crystal  symmetry  case  method  remark  E_surf [J m⁻²]
ZrOSe  #198  (221) surface  r²SCAN+rVV10  -  1.00
MnAlI3  R-3  (2-1-13) surface  r²SCAN+U+rVV10  perhaps lowered by a distortion  0.16
OsTeS  #198  (111) surface  DFT-r2SCAN  may be polar  1.38
CrCuP₂S₆  #14  (001) surface  r²SCAN+rVV10  -  0.16